DFT results

At the r2SCAN level, PdNi2InSb (P3m1) (+3% biaxial strain in the (0001) plane, other dimensions held) shows a mean density of states in a window of roughly ±0.2 eV centred on EF of 0.547 states/eV per atom, a strain energy of 28.56 meV per atom and a half-trace of the in-plane stress tensor (compression negative) of 8.585 GPa.

According to PBEsol, Ni₂Ge (P6₃/mmc, no. 194) (+1.6% uniaxial strain along [11-20]) has a mean density of states in a window of roughly ±0.2 eV centred on EF of 0.608 states/eV per atom, a strain energy of 1.446 meV per atom and a uniaxial normal stress (compression negative) of 2.578 GPa.

At the AM05 level, Au₂Ge (Fm3̄m, no. 225) (on the lattice of Au2Si) shows a mean density of states in a window of roughly ±0.2 eV centred on EF of 0.361 states/eV per atom and an average vF of 11.33 10⁵ m/s.

At the WC level, InPd₆Ge (Fmmm, no. 69) shows a mean density of states in a window of roughly ±0.2 eV centred on EF of 0.485 states/eV per atom.

At the AM05 level, CoRhMnGe (F4̄3m, no. 216) shows a mean density of states in a window of roughly ±0.2 eV centred on EF of 0.308 states/eV per atom, an average vF of 5.398 10⁵ m/s, a spin polarization around the Fermi energy of 71.83 % and a highest spin moment of any atom of 3.249 μ_B.

At the LDA level, VRh (Cmmm) (-2.25% uniaxial strain along [010], other dimensions held) shows a mean density of states in a window of roughly ±0.2 eV centred on EF of 0.815 states/eV per atom and an average vF of 2.690 10⁵ m/s.

At the HSE06 level, Ba2Au2Zn (C2/m) (-1.6% biaxial strain in the (001) plane) shows a mean density of states in a window of roughly ±0.2 eV centred on EF of 0.583 states/eV per atom.

At the PBEsol+SOC level, Mn2In3 (P4/m) (remark: not the ground state) shows a mean density of states in a window of roughly ±0.2 eV centred on EF of 0.740 states/eV per atom, a highest spin moment of any atom of 3.589 μ_B and a magnitude of the largest atomic orbital magnetic moment of 0.022 μ_B.

According to r2SCAN, cubic GeTe (Fm3̄m, no. 225) (at 2 GPa) has a mean density of states in a window of roughly ±0.2 eV centred on EF of 0.038 states/eV per atom.

At the PBEsol level, AuIrCa (Imma, no. 74) shows a mean density of states in a window of roughly ±0.2 eV centred on EF of 0.766 states/eV per atom.

According to OFR2, Pt₄RhV₃ (Amm2, no. 38) (at 12 GPa) has a mean density of states in a window of roughly ±0.2 eV centred on EF of 0.972 states/eV per atom.

According to BEEF-vdW, RhLaBa₂O₆ (C2/m, no. 12) has a mean density of states in a window of roughly ±0.2 eV centred on EF of 0.416 states/eV per atom, a spin polarization around the Fermi energy of -98.17 % and a highest spin moment of any atom of 1.100 μ_B.

At the PBEsol level, eta-Sn₄Au (Ccce, no. 68) (+3% uniaxial strain along [010], other dimensions held) shows a mean density of states in a window of roughly ±0.2 eV centred on EF of 0.451 states/eV per atom and a uniaxial normal stress (compression negative) of 2.273 GPa.

According to r2SCAN-L, Al₅Ti₄Pt (P4/m, no. 83) (-1.2% uniaxial strain along [001]) has a mean density of states in a window of roughly ±0.2 eV centred on EF of 0.600 states/eV per atom, a strain energy of 0.630 meV per atom and a uniaxial normal stress (compression negative) of -0.710 GPa.

At the PBEsol level, CuCo₃ (P6̄m2, no. 187) (-0.8% biaxial strain in the (0001) plane) shows a mean density of states in a window of roughly ±0.2 eV centred on EF of 0.984 states/eV per atom, an average vF of 2.778 10⁵ m/s, a spin polarization around the Fermi energy of -65.61 %, a highest spin moment of any atom of 1.556 μ_B, a strain energy of 2.091 meV per atom and a half-trace of the in-plane stress tensor (compression negative) of -3.914 GPa.

At the HSE06 level, FeTlSe₂ (C2/m, no. 12) (-1% uniaxial strain along [010]) (remark: not the ground state; doubtful: this method may have relaxed the cell to another structure than the given one) shows a mean density of states in a window of roughly ±0.2 eV centred on EF of 0.162 states/eV per atom.

At the PBEsol level, Ag8Li (P-3m1) (-1.5% uniaxial strain along [0001]) shows a mean density of states in a window of roughly ±0.2 eV centred on EF of 0.270 states/eV per atom, a strain energy of 1.556 meV per atom and a uniaxial normal stress (compression negative) of -1.968 GPa.

According to PBEsol, Fe₃VZr₂ (R3̄m, no. 166) (spins up-up-down) has a mean density of states in a window of roughly ±0.2 eV centred on EF of 1.160 states/eV per atom, a highest spin moment of any atom of 0.000 μ_B and an energy difference E − E(ferromagnetic start) of 20.89 meV per Fe atom.

According to LDA (VWN), Cu6SiGe (Pmm2) has a mean density of states in a window of roughly ±0.2 eV centred on EF of 0.271 states/eV per atom.

At the LDA level, ordered InP₀.₂Sb₀.₈ (Cmmm, no. 65) shows a mean density of states in a window of roughly ±0.2 eV centred on EF of 0.506 states/eV per atom.

At the WC level, CoB (P6̄m2, no. 187) (on the lattice of RuB) shows a mean density of states in a window of roughly ±0.2 eV centred on EF of 0.703 states/eV per atom, an average vF of 2.585 10⁵ m/s, a spin polarization around the Fermi energy of -19.18 % and a highest spin moment of any atom of 0.418 μ_B.

According to PBEsol, Cu₂EuBaSe₂F₂ (P4mm, no. 99) (+1% biaxial strain in the (001) plane) has a mean density of states in a window of roughly ±0.2 eV centred on EF of 0.996 states/eV per atom, a spin polarization around the Fermi energy of 98.97 %, a highest spin moment of any atom of 6.626 μ_B, a strain energy of 0.869 meV per atom and a half-trace of the in-plane stress tensor (compression negative) of 0.875 GPa.

At the r2SCAN level, ScGe₂ (Cmcm, no. 63) (-1.6% biaxial strain in the (001) plane) shows a mean density of states in a window of roughly ±0.2 eV centred on EF of 0.360 states/eV per atom, a strain energy of 4.845 meV per atom and a half-trace of the in-plane stress tensor (compression negative) of -2.781 GPa.

According to PBEsol, Al₄NiYGe₂ (R3̄m, no. 166) has a mean density of states in a window of roughly ±0.2 eV centred on EF of 0.207 states/eV per atom.